[rev-vdW-DF2] dissociation of adsorbed (CH3)3CNH2 into (CH3)3CNH* and H* on Si-terminated TaSi2(10-12) (remark: not checked against measurements): surface reaction energy ΔE, each adsorbate in its own cell = -0.69 eV